Computed values

- an As vacancy near the interface of pseudomorphic Al0.25Ga0.75As on GaAs(001), 5.0 Å into the Al0.25Ga0.75As from interface 1, at a site bonded to 1 Al + 3 Ga: HSE06 (remark: one site in one model; a metastable level; includes a wider rearrangement of the stack; this method missed its lab check) 0/-1 trap level above the Al₀.₂₅Ga₀.₇₅As valence band edge 0.75 eV, trap depth below the Al₀.₂₅Ga₀.₇₅As conduction band edge, 0/-1 transition 0.82 eV